Simulation summary

crystal  space group  case  method  result  observed
PdIr  R-3m  (10-11) surface, 7.1 Å film  PBE  electronic DOS in a window of about ±0.2 eV centered on the Fermi energy 1.341 states/eV per atom  -
Ru3RhCo2Al6 intermetallic  P2/m  (100) facet, 18.6 Å film  PBEsol  electronic DOS in a window of about ±0.2 eV centered on the Fermi energy 0.653 states/eV per atom  -
Ta3B4  Immm  (010) surface, 8.2 Å film  PBE  electronic DOS in a window of about ±0.2 eV centered on the Fermi energy 0.476 states/eV per atom  -
zirconium molybdenum nitride Zr3MoN4  P-6m2  (11-20) facet, 6.2 Å film  r2SCAN  electronic DOS in a window of about ±0.2 eV centered on the Fermi energy 0.512 states/eV per atom  -
orthorhombic NiGe  Pnma  (100) surface, 10.8 Å film  PBEsol  electronic DOS in a window of about ±0.2 eV centered on the Fermi energy 0.461 states/eV per atom  -
RuPt intermetallic  P-6m2  (11-20) facet, 5.5 Å film  r2SCAN+rVV10  electronic DOS in a window of about ±0.2 eV centered on the Fermi energy 1.602 states/eV per atom  -
hcp Ti (0001)  -  11.5 Å film  PBE  electronic DOS in a window of about ±0.2 eV centered on the Fermi energy 1.411 states/eV per atom  -
vanadium iridium oxide VIrO4  Cmmm  (100) facet, 12.6 Å film  LDA  electronic DOS in a window of about ±0.2 eV centered on the Fermi energy 0.791 states/eV per atom  -
tetrataenite (NiFe)  -  -  PBEsol  electronic DOS in a window of about ±0.2 eV centered on the Fermi energy 0.604 states/eV per atom; average Fermi velocity 4.703 10⁵ m/s; maximum local spin moment 2.609 Bohr magnetons  Fe0.5Ni0.5 (alloy, Fm-3m): ordered moment = 2.6 μB (for Fe, neutron diffraction and magnetometry)
In  I-43d  -  r2SCAN+rVV10  electronic DOS in a window of about ±0.2 eV centered on the Fermi energy 0.477 states/eV per atom  -
niobium tungsten molybdenum sulfide NbWMoS6  Cm  free-standing 2D crystal, 1 layer  PBEsol  electronic DOS in a window of about ±0.2 eV centered on the Fermi energy 0.369 states/eV per atom  -
rutile VO2 (001)  -  4.2 Å film  AM05  electronic DOS in a window of about ±0.2 eV centered on the Fermi energy 0.385 states/eV per atom; spin polarization P close to the Fermi level 95.29 %; maximum local spin moment 0.570 Bohr magnetons  -
Ir2GaPb intermetallic  P-6m2  (11-20) facet, 7.9 Å film  optB88-vdW  electronic DOS in a window of about ±0.2 eV centered on the Fermi energy 0.845 states/eV per atom  -
TaW2  -  (001) film, about 14 Å thick ({110} on the underlying cubic axes), with Re for the outermost W  AM05  electronic DOS in a window of about ±0.2 eV centered on the Fermi energy 0.604 states/eV per atom  -
Mg3Sc  Pm-3m  -  PBE  electronic DOS in a window of about ±0.2 eV centered on the Fermi energy 0.921 states/eV per atom; average Fermi velocity 4.302 10⁵ m/s  -
fcc Al (001)  -  14.1 Å film  r2SCAN+D3(BJ)  electronic DOS in a window of about ±0.2 eV centered on the Fermi energy 0.396 states/eV per atom  -
TaWMo intermetallic  Fmm2  -  PBEsol  electronic DOS in a window of about ±0.2 eV centered on the Fermi energy 0.491 states/eV per atom; average Fermi velocity 7.472 10⁵ m/s  -
lanthanum antimonide La2Sb  I4/mmm  (100) facet, 4.6 Å film  PBE  electronic DOS in a window of about ±0.2 eV centered on the Fermi energy 1.663 states/eV per atom  -
Ni  -  slab cut parallel to the (110) plane, about 9 Å thick, with Pt for the outermost Ni  PBEsol  electronic DOS in a window of about ±0.2 eV centered on the Fermi energy 1.766 states/eV per atom; spin polarization P close to the Fermi level -59.89 %; maximum local spin moment 0.765 Bohr magnetons  -
L12 FePd3 (111)  -  8.8 Å film  PBEsol  electronic DOS in a window of about ±0.2 eV centered on the Fermi energy 0.846 states/eV per atom; spin polarization P close to the Fermi level -46.08 %; maximum local spin moment 3.212 Bohr magnetons  -
TaMo intermetallic  Cmmm  (100) facet, 8.0 Å film  PBE  electronic DOS in a window of about ±0.2 eV centered on the Fermi energy 1.099 states/eV per atom  -
CoAuSi2  Pmn21  (100) surface, 10.5 Å film  BLYP  electronic DOS in a window of about ±0.2 eV centered on the Fermi energy 0.519 states/eV per atom  -
TiNbGe2  Cmmm  (010) surface, 7.0 Å film  PBEsol  electronic DOS in a window of about ±0.2 eV centered on the Fermi energy 0.786 states/eV per atom  -
scandium zirconium gallium germanide ScZrGa2Ge2  Amm2  -  r2SCAN  electronic DOS in a window of about ±0.2 eV centered on the Fermi energy 0.366 states/eV per atom  -
β-brass (ZnCu)  Pm-3m  (110) facet, 12.3 Å film  PBE+D3  electronic DOS in a window of about ±0.2 eV centered on the Fermi energy 0.292 states/eV per atom  -
Ti2CN (110)  P4/mmm  4.2 Å film  PW91  electronic DOS in a window of about ±0.2 eV centered on the Fermi energy 0.372 states/eV per atom  -
TiSi2-type TiGe2 (100)  -  4.9 Å film  revPBE  electronic DOS in a window of about ±0.2 eV centered on the Fermi energy 0.521 states/eV per atom  -
vanadium silicide VSi2  Fddd  (001) facet, 10.4 Å film  PBEsol  electronic DOS in a window of about ±0.2 eV centered on the Fermi energy 0.776 states/eV per atom  -
lutetium boride LuB2  -  slab cut parallel to the (11-20) plane, about 10 Å thick, with Zr for the outermost Lu  r2SCAN  electronic DOS in a window of about ±0.2 eV centered on the Fermi energy 0.394 states/eV per atom  -
Ni2AuIn2 intermetallic  P3m1  (11-20) facet, 8.6 Å film  PBE  electronic DOS in a window of about ±0.2 eV centered on the Fermi energy 0.537 states/eV per atom  -
tantalum niobium germanide Ta2NbGe6  -  slab cut parallel to the (001) plane, about 14 Å thick ({0001} on the underlying hexagonal axes), with W for the outermost Ta  rev-vdW-DF2  electronic DOS in a window of about ±0.2 eV centered on the Fermi energy 0.538 states/eV per atom  -
sodium cobalt oxide NaCoO2  Pmmn  (010) facet, 6.5 Å film  PBEsol  electronic DOS in a window of about ±0.2 eV centered on the Fermi energy 0.652 states/eV per atom; spin polarization P close to the Fermi level -80.04 %; maximum local spin moment 1.590 Bohr magnetons  -